Crystal; System; Method; Remark; Surface-normal component of the infrared intensity per cell [km/mol]
amorphous HfO2 with a surface OH density of 6.7 nm⁻²; "band of the O-H stretch of OH bonded to two Hf (the higher in wavenumber of 2 such; one mode per cell) at the reacting site after the step O-HfCl3* + H2O → O-HfCl2(OH)* + HCl (earlier: HfCl4 binds at O-H and loses Cl as HCl), 1.2 nm² cell"; rev-vdW-DF2; "not checked against measurements; one small patch, and a learned potential made the glass; the product may have lower forms"; 2.4